Computed values

Crystal  Symmetry  Functional  Result
CuLa2O6Ru  P-1  r²SCAN  calculated bandgap 0.11 eV
Fe2RuV  P4mm  r²SCAN  calculated density 8.67 g/cc; formation energy ΔEcp relative to the most competing phases 4 meV atom⁻¹; cohesive energy 5.24 eV per atom; DOS(EF) 0.60 per eV per atom